First-principles data

1. the reaction NH3* + O* → NH2* + OH* on Al/Ru-terminated RuAl(110): rev-vdW-DF2 (remark: the barrier may be too low, as DFT didn't follow the whole path) N-H distance in the transition state (breaking bond) 1.60 Å, H-O distance in the transition state (forming bond) 1.06 Å, magnitude of the transition state's imaginary frequency (rigid slab) 200 cm-1, net Bader charge on the adsorbate in the transition state -1.15 e, zero-point correction to the forward barrier -0.12 eV
2. CH3NH2* dissociating to CH3NH* + H* on Al/Cu-terminated θ-CuAl2(101): rev-vdW-DF2 N-H distance in the transition state (breaking bond) 1.65 Å, magnitude of the transition state's imaginary frequency (rigid slab) 855 cm-1, net Bader charge on the adsorbate in the transition state -0.70 e, zero-point correction to the forward barrier -0.25 eV